Calculated properties

compound  symmetry  case  functional  remark  surface energy σ [J m-2]
Ca<sub>2</sub>PbBr<sub>6</sub>(10-10)  No. 162  film thickness 12.6 Å  HSE12  doubtful: it includes the strain energy of another functional's geometry  0.31
Ca<sub>4</sub>Mg(110)  No. 114  film thickness 5.0 Å  MEAM (force field)  -  0.41